Calculated properties

gas-phase dissociative electron attachment e⁻ + SeH(OtBu) → SeH + OtBu⁻
functional: ωB97M-V//ωB97X-D3(BJ)
remark: not checked against measurements
thermochemical reaction threshold ΔE(0 K): 0.38 eV

ZrO2, polar orthorhombic phase (Pca21), ε_biax = 0%, (111) film, monodomain, axes: 1 long, 3 along P (P = 0 in fluorite)
functional: r2SCAN+rVV10
remark: not checked against measurements
stiffness coefficient C44: 88 GPa
stiffness coefficient C55: 91 GPa
stiffness coefficient C66: 127 GPa

F_O defect in a-In-Ga-Zn-O with a cation ratio of In:Ga:Zn = 3:1:1, for EF at the conduction band minimum and ½F2 and ½O2 reservoirs, at the oxygen site formerly bound to indium at 2.06, 2.06 and 2.17 Å
functional: DD-PBE0
remark: a learned potential made the glass; not checked against measurements; one site in one model
E^f (q = +1): -1.05 eV
E^f (q = -1): -0.90 eV

the aqueous cleavage of the Si-O bond of Si(CH3)3-OSiH3 (a cluster model of a low-k organosilicate) by water (helped by NH3), 3 further explicit waters, etchant at 1 mol/L, direct path with no adduct
functional: B3LYP-D4/C-PCM
remark: this method missed its lab check
rise in G at 25 °C evaluated between the same two points as the ωB97M-V barrier: 109.6 kJ mol⁻¹

one Sr atom on suspended single-layer 1H-MoS2 with a vacancy cluster of one Mo plus three nearest-neighbour S atoms, cut from the top face
functional: RPBE on r2SCAN+rVV10 geometries
remark: the same calculation in r2SCAN+rVV10 missed its lab check
E_sheet + E_free atom − E_sheet+atom at the most stable site: 3.36 eV
ETS (through-sheet penetration, free atom = 0): -1.19 eV
energy of the most strongly bound site measured from the adatom state on the pristine sheet: -2.82 eV
transition-state energy for passing through the sheet, relative to an adatom on the pristine sheet: -0.64 eV

polar orthorhombic (space group No. 29) Hf0.5Zr0.5O2 co-substituted with Gd (3.12% of cation sites) and Sc (3.12% of cation sites) plus compensating O-site vacancies (1.56% of O sites), stress-free, single Hf15Zr15GdScO63 special quasirandom structure, collective polarization reversal through the Pbcm intermediate with oxygen crossing the cation planes
functional: DFT (PBEsol)
remark: the same calculation in r2SCAN+rVV10 missed its lab check; real films switch at far lower fields
intrinsic coercive field from max. dE/dP along the path, forward switching: 16.5 MV/cm
backward intrinsic coercive field (maximum-slope estimate from the switching path): 17.1 MV/cm

gas-phase reaction GeH2Et2 → GeHEt2 + H
functional: a collision-limit estimate on r2SCAN-D4//PBE0-D3(BJ)
remark: not checked against measurements
log₁₀ of the upper-bound high-pressure-limit rate coefficient in s⁻¹ at 200 °C: -20.8
log₁₀ of the upper-bound high-pressure-limit rate coefficient in s⁻¹ at 300 °C: -14.2
log₁₀ of the upper-bound high-pressure-limit rate coefficient in s⁻¹ at 400 °C: -9.5

interstitial hydrogen in low-density amorphous InGaZnO4 (5.53 g/cm³), sample-averaged
functional: hybrid DFT (HSE06)
remark: a learned potential made the glass; not checked against measurements; the RPA puts such levels lower in energy
depth of the (+1/-1) level below the conduction band edge with each charge state at its most stable site and only the hydride counted at -1: -0.73 eV

low quartz (silica), Re_Si, net magnetization 4 μB (q = -1), 3 μB (q = -2), metastable geometry for q = -1
functional: hybrid DFT (HSE06)
remark: a lower electronic state was found; one vibration describes it poorly; such values missed their lab check
Huang–Rhys factor S for relaxation in charge state -1 from the geometry of charge state -2: 80
effective phonon energy at charge -1, -1/-2 configuration coordinate: 35 meV
Huang–Rhys factor S for relaxation in charge state -2 from the geometry of charge state -1: 56
effective phonon energy at charge -2, -1/-2 configuration coordinate: 42 meV
emission FWHM at 0 K for hole capture in charge state -2: 0.52 eV

amorphous Al2O3 with 7.2 OH per nm², Mo(CO)6 adsorbed on a full inhibitor layer of (dimethylamino)trimethylsilane (bound by SiMe3(NMe2) + H* → SiC3H9* + C2H7N; 2.7 per nm²), 1.11 nm² cell
functional: transition-state theory on ωB97M-V//r2SCAN+rVV10
remark: not checked against measurements; one patch of a glass that a learned potential made; the slab has a lower form; with estimated vibrations
Arrhenius Ea for molecular desorption at 250 °C: 0.56 eV
log10 of the molecular desorption rate constant in s⁻¹ at 150 °C: 9.7
log10 of the molecular desorption rate constant in s⁻¹ at 250 °C: 11.0
log10 of the molecular desorption rate constant in s⁻¹ at 350 °C: 11.9

Ruddlesden-Popper Ca3Hf2O7, (001) film at 0% biaxial strain, space group Cmc21, the ideal Ruddlesden-Popper cell's axes a ≤ b, single domain at 0 K and fixed strain
functional: DFT (PBEsol)
remark: not checked against measurements
directionally averaged static relative permittivity εr: 23.0
out-of-plane static dielectric constant: 20.8
static dielectric tensor component εaa: 24.2
static relative permittivity along the b axis: 24.2
static εr along c: 20.8

I-transfer step from adsorbed IrI2 to the Ir(111) surface, IrI2* → IrI* + I*
functional: r2SCAN+rVV10//rev-vdW-DF2
remark: this method puts whole depositions too far uphill
energy change of the surface reaction, each species adsorbed on its own: -0.10 eV